{"compound": "amorphous InGaZnO4 of low density (4.75 g/cm³)", "system": "O atom (bonded to 1 In and 3 Zn; 3.75 Å from the defect) at interstitial H (charge +1; as a hydroxyl; nearest metals Zn at 2.4 Å, Zn at 2.4 Å, Ga at 2.7 Å, In at 2.9 Å and Zn at 3.4 Å)", "method": "r2SCAN", "remark": "not checked against measurements; a learned potential made the glass; without the cell's charged background, about 0.2 eV higher per unit of positive charge; with the core hole its sign may differ", "initial-state O 1s core-level shift (CLS) from the mean O binding energy in the defect-free film [eV]": 0.17, "initial-state O 1s core-level shift (CLS) from the same atom's binding energy in the pristine structure [eV]": 0.14}